Simulation summary

1. amorphous SiO2 with 4.1 OH per nm², reaction O-H* + Ru(EtCp)2 → O-Ru(EtCp)* + EtCpH (Ru(EtCp)2 = bis(ethylcyclopentadienyl)ruthenium) at a full inhibitor layer of butyl(dimethylamino)dimethylsilane (bound by SiMe2(nBu)(NMe2) + H* → SiC6H15* + C2H7N; 2.1 per nm²), less one molecule per cell,, 1.45 nm² cell, gas at 10 Pa: transition-state theory on r2SCAN+rVV10 (remark: not checked against measurements; an unconfirmed saddle; one patch of a glass that a learned potential made; the separated products may be too high; the slab has a lower form; with estimated vibrations) log10(net TOF / s⁻¹) at 150 °C, without competing reactions -19.8, log10(net TOF / s⁻¹) at 250 °C, without competing reactions -15.7, log10(net TOF / s⁻¹) at 350 °C, without competing reactions -13.0
2. bare Cu(111), reaction RuO4 → RuO3* + O* at a full inhibitor layer of HCOOH (bound by HCOOH → CHO2* + ½ H2; 6.7 per nm²), less one molecule per cell,, 1.48 nm² cell: optB88-vdW//r2SCAN+rVV10 (remark: not checked against measurements; from a constrained structure, not a true saddle; its electronic state is in doubt; the inhibitors move aside, over an unknown barrier) ΔETS (vs. separated reactants) -0.92 eV, activation barrier from the adsorbed state 1.00 eV, shift of the transition-state energy by the inhibitor, inhibited less uninhibited surface, each at its best site 0.98 eV
3. isolated palladium atom on a free-standing hexagonal BN monolayer with a quadruple vacancy, formed by removing one N atom and the three atoms bonded to it: rev-vdW-DF2 on r2SCAN+rVV10 geometries (remark: the same calculation in r2SCAN+rVV10 missed its lab check) binding energy at the most stable site, relative to the free atom (positive = bound) 4.92 eV, ΔE at the most stable site, relative to an adatom on the defect-free sheet -3.81 eV
4. aqueous [Cu(C2H3N3)(H2O)2]⁺, T-shaped, singlet, ligand bound by 1 ring N, protonated at ring N; ligand, in any protonation state: 1,2,3-triazole: ωB97M-V/SMD//B3LYP-D4 with no outer waters E(HOMO) -8.990 eV, orbital energy of the possibly diffuse LUMO 0.557 eV, continuum-model energy of solvation -253.1 kJ/mol, dipole moment (origin at the center of mass) 3.68 D
5. diffusion of Cl in bulk bcc Mo: DFT (r2SCAN) (remark: this method missed its lab check) migration barrier of the Cl interstitial or interstitialcy 0.09 eV
6. H-passivated Si(001)-(2×1) with +1.5% biaxial in-plane strain, reaction H* + H* → H2(g) (recombinative desorption) at the two atoms of one dimer (Si-H and Si-H), 2.44 nm² surface cell: r2SCAN+rVV10 (remark: this method missed its lab check on barriers) E_act 2.68 eV, reverse activation energy from the adsorbed products 0.51 eV
7. BH2OC(CH3)(CHC(CH3)(O)) adsorbate on Ru(0001): rev-vdW-DF2 change in zero-point energy upon adsorption -0.15 eV, net Bader charge of the adsorbate -0.88 e, work function shift on adsorption at 1 adsorbate per 1.02 nm² -0.81 eV, highest harmonic vibrational frequency of the adsorbate 3039 cm⁻¹
8. [Cu(C4H4O5)(H2O)5] in aqueous solution, octahedral, doublet, ligand bound by 1 carboxyl O, protonated at alcohol O; ligand, in any protonation state: L-malate: B3LYP-D4/C-PCM with no outer waters highest vibrational wavenumber in the harmonic approximation 3844 cm⁻¹
9. Si-H oxidation in SiH2(GeH3)-H (SiGe model cluster) by CH3COOOH(aq), explicit solvation by 3 extra waters, 1 molar etchant, oxidation in more than one elementary step: LC-ωPBE-D3(BJ)/SMD//B3LYP-D4 (remark: this method missed its lab check; the change with temperature is unreliable) common logarithm of the transition-state theory (TST) rate per bond per second in 1 molar etchant at 80 °C -11.7
10. N on O's site in amorphous InGaZnO4 (cooled at 3 K/ps), at an O site originally bonded to Ga at 1.84 Å, Ga at 1.86 Å, In at 2.20 Å: DD-PBE0 (remark: a learned potential made the glass; not checked against measurements, and a related check on crystals missed; a single hole may be bound too weakly; one site in one model; includes a lasting rearrangement of the glass) (0/+) CTL below the CBM 1.71 eV, (0/+) CTL above the VBM 1.97 eV
11. pristine (110) facet of rutile-type SnO2: PBEsol ΔSCF on r2SCAN+rVV10 geometries (remark: its lab check passed, but had no case like this; its calibration, in a metal, may not carry over) BE(Sn 3d5/2) relative to E_vac for interior atoms ~6 Å beneath the surface (single-line experimental calibration) 492.61 eV
12. aqueous cleavage of the Si-N bond of SiF2-NH in the ring SiF2NH(SiH2NH)2 (a cluster model of silicon nitride) by F⁻, explicit solvation by 3 further H2O, 1 mol dm⁻³ etchant, by an associative mechanism: r2SCAN-D4/SMD//B3LYP-D4 (remark: this method missed its lab check) ΔG of the reactant complex vs. separated reactants (25 °C) 23.5 kJ/mol, first transition-state free energy with respect to infinitely separated reactants (silicon–oxygen bond formation and hydrogen transfer, 25 °C) 70.5 kJ/mol, Gibbs free energy of the first intermediate (adduct) relative to the separated reactants at 25 °C 27.5 kJ/mol, TS2 free energy vs. free reactants (2 H transfers, 25 °C) 40.3 kJ/mol, Gibbs energy ΔG of the 2nd intermediate (addition complex) relative to the infinitely separated reactants at 25 °C 1.1 kJ/mol, free-energy change at 25 °C on going from the isolated reactants to the third transition state (formation of the Si-F bond) 44.3 kJ/mol
13. amorphous Al2O3 bearing 7.2 OH groups per square nanometer, F atom (in ClF; bonded to Cl) of reacted ClF3 (split into ClFO (with O from the slab, with no bond to the surface) and 2 × F (on Al)), coverage = 0.90/nm2: r2SCAN ΔSCF on r2SCAN+rVV10 geometries (remark: not checked against measurements; one small patch, and a learned potential made the glass; the surface is metastable, as it has a lower form; other products may be lower; less sure, as electrons probably drifted into a level that the hole pulls down) F 1s core-level shift vs. the mean of the non-equivalent Cl-bonded F sites in gaseous ClF3 -2.41 eV, final-state (screening) part of the F 1s shift (relative to F bonded to Cl in gaseous ClF3, the mean over its unlike such atoms) -1.86 eV
14. LuZn2 (space group Imma), r²SCAN geometry, a < b < c setting: r2SCAN + spin-orbit coupling ballistic-limit conductance per cross-sectional area, current crossing the (001) plane 0.448 ×10¹⁵ S/m², ballistic-limit conductance per cross-sectional area, current crossing the (100) plane 0.586 ×10¹⁵ S/m², ballistic-limit conductance per cross-sectional area, current crossing the (010) plane 0.528 ×10¹⁵ S/m², ballistic-limit conductance per cross-sectional area, current crossing the (110) plane 0.587 ×10¹⁵ S/m², ballistic-limit conductance per cross-sectional area, current crossing the (101) plane 0.568 ×10¹⁵ S/m², ballistic-limit conductance per cross-sectional area, current crossing the (011) plane 0.515 ×10¹⁵ S/m²
15. ZrN (space group Fm-3m), Mn migration by the interstitial mechanism: DFT (r2SCAN) (remark: not checked against measurements) activation energy for migration in three dimensions 0.36 eV, E_sol of Mn at the highest saddle point (μ_Mn = E_bulk) 7.51 eV
16. the aqueous cleavage of the Y-O bond of Y(OH)2(H2O)-OY(OH)2(H2O) (a cluster model of Y2O3) by H3PO4, 3 further explicit waters, etchant at 1 mol/L, a path on which the metal first binds the new group: LC-ωPBE-D3(BJ)/SMD//B3LYP-D4 (remark: this method missed its lab check; includes the metal's uptake of water; the metal may hold too few waters; forms with a further bridge, which can be much lower, were left out) Gibbs energy of the fourth intermediate relative to the separated reactants (with the bond whole and a new group other than water on the metal, 25 °C) -160.8 kJ/mol, G_rel of the 5th TS (Y-O bond scission, T = 25 °C, referenced to separated reactants) -113.3 kJ/mol, ΔG of the product complex vs. separated reactants (25 °C) -120.1 kJ/mol
17. MoC (space group P-6m2), vacancy-mediated migration of aluminum, occupying the Mo lattice site, associated with a missing Mo atom: RPBE on r2SCAN geometries (remark: not checked against measurements; activation energies built on it missed their lab check) in-plane migration barrier, (001) plane 2.52 eV, upper bound on the 3D migration barrier 3.27 eV, highest saddle-point energy for solute jumps, relative to the most stable solute–vacancy pair 0.97 eV
18. bare (0001)-oriented Co, band of the symmetric C-H stretch of CH3 bonded to C (one mode per cell) at the reacting site after the step EtSH → SEt* + H* (EtSH dissociates at a bond to H), cell area 0.8 nm²: DFT (PBEsol) (remark: such values missed their lab check in r2SCAN+rVV10; the product may have lower forms) harmonic wavenumber 2943 cm⁻¹
19. amorphous 4:1:1 indium-gallium-zinc oxide, O atom (bonded to 3 In and 1 Ga; 2.93 Å from the defect) at an O vacancy holding one H (charge +1; as H on metal; the missing O was bonded to 3 In and 1 Zn; nearest metals In at 2.0 Å, In at 2.2 Å, Zn at 2.3 Å, In at 2.4 Å and Zn at 3.2 Å): LAK on r2SCAN geometries (remark: such values missed their lab check; a learned potential made the glass) ¹⁷O quadrupole coupling constant (C_Q) -2.97 MHz
20. the gas-phase reaction NbBr4 → NbBr3 + Br: rev-vdW-DF2//PBE0-D3(BJ) (remark: not checked against measurements) ΔH_rxn at 298 K 361.2 kJ/mol
21. W 2-mer on monolayer hexagonal BN, minimum-energy configuration found, non-reacted with the surface: r2SCAN+rVV10 (remark: this method missed its lab check; the flat form isn't level) energy per atom to break the cluster up completely into isolated adatoms on the surface 1.92 eV, adatom detachment energy (one atom, final state an isolated adatom) 3.85 eV, excess energy per atom relative to the bulk metal 6.09 eV, average energy per atom needed to remove all atoms of the cluster from the surface to vacuum as free atoms 2.26 eV
22. solution-phase oxidation by HO2⁻ of the Ge–Si linkage in GeH(SiH3)F–SiH3 (a cluster mimicking SiGe, with water as solvent), explicit solvation by 3 extra waters, 1 molar etchant, oxidation in more than one elementary step: ωB97M-V/SMD//B3LYP-D4 (remark: this method missed its lab check; no saddle was found, so a constrained structure stands in for it) G(TS1) − G(separated reactants) for Ge–O formation at 25 °C 21.8 kJ/mol
23. HCl-dosed β-Si3N4(0001) with 6.0 nm⁻² NH2 and 6.0 nm⁻² NH, at HCl coverage 4.0 nm⁻², 1.50 nm² surface cell: r2SCAN+rVV10 mean Bader charge (added Cl held by hydrogen bonds alone) -0.75 e
24. GaCl3 adsorbed on the amorphous HfO2 surface carrying 6.7 OH per square nanometre, molecular adsorption, coverage 0.84 nm⁻²: r2SCAN+rVV10 (remark: one small patch, and a learned potential made the glass; a bond of the surface opens) shortest Cl(adsorbate)-Hf(surface) bond length 3.05 Å, shortest Ga(adsorbate)-O(surface) bond length 1.84 Å, shortest donor-H-to-acceptor distance in O-H···Cl hydrogen bonds from the surface 2.14 Å, largest Δd(Ga-Cl) on adsorption 0.114 Å
25. antiparallel SnSe2-on-ZrSe2 bilayer along the AbC AcB → AbC BaC sliding path, sites labeled bottom to top, uppercase for anions and lowercase for cations, strained to the same lattice parameter: HSE06-D3(BJ) on r2SCAN+rVV10 geometries (remark: not checked against measurements) change in the potential step ΔV = V(vacuum above) − V(vacuum below) -87.6 mV, reversible 2D polarisation P⊥ (half the absolute change in perpendicular dipole moment per unit area) 0.388 pC/m
26. gaseous MoOBr2, name: dibromooxomolybdenum: binary-encounter-Bethe (BEB) theory on Hartree-Fock orbitals with an ωB97M-V threshold (remark: not checked against measurements; Hartree-Fock's electronic state may differ from DFT's) maximum total electron-impact ionization cross section 12.6 Å², electron kinetic energy at the ionisation cross-section peak (E_peak) 71 eV
27. clean TiN(100) surface, reaction Ru(tmm)(CO)3 → Ru(tmm)(CO)2* + CO* (Ru(tmm)(CO)3 = tricarbonyl(trimethylenemethane)ruthenium) at a full inhibitor layer of benzenethiol (bound by PhSH → C6H5S* + ½ H2; 2.8 per nm²), 1.78 nm² supercell: r2SCAN+rVV10 (remark: not checked against measurements; a higher saddle may lie on the way; from a constrained structure, not a true saddle; its electronic state is in doubt; other bonds change too) activation barrier from the adsorbed state 1.30 eV
28. gas-phase reaction MoO2Br2 + Si(OOH)(OSiH3)3 → MoO2(OOSi(OSiH3)3)Br + HBr, second reactant: a molecular model of a hydroperoxide; surface modeled: silica: ωB97M-V//ωB97X-D3(BJ) (remark: not checked against measurements; another of the model's groups binds in the highest saddle, which may lie too low) enthalpy barrier at 298 K with respect to the free reactants on the singlet potential energy surface 30.5 kJ/mol
29. reaction Al(dmap)Cl2* → Al(dmap)Cl* + Cl* on Al/Ni-terminated NiAl(110), dmap: 1-dimethylamino-2-propoxide: harmonic transition-state theory on RPBE//rev-vdW-DF2 (remark: the saddle has no imaginary mode on a rigid slab) log10 of the site-normalized backward rate constant in s⁻¹ at unit coverages, 300 °C 13.1, common logarithm of the reaction probability per molecule striking the surface from the gas at 300 °C -5.7
30. gas-phase reaction e + HfCl3(OAc) → HfCl2(OAc) + Cl⁺ + 2e: r2SCAN-D4//ωB97X-D3(BJ) (remark: not checked against measurements) thermochemical threshold at 0 K 18.25 eV
31. gas-phase dissociation AlMe(iBu) → AlMe + iBu: CCSD(T)//ωB97X-D3(BJ) (remark: not checked against measurements) 0 K bond dissociation energy 1.67 eV
32. ScAl7N8 (space group Cm), interstitial O, an ordered alloy: DFT (r2SCAN) Q_Bader(O), q = +2 -0.90 e, Q_Bader(O), q = +1 -1.07 e, Q_Bader(O), q = 0 -1.14 e, Q_Bader(O), q = -2 -1.72 e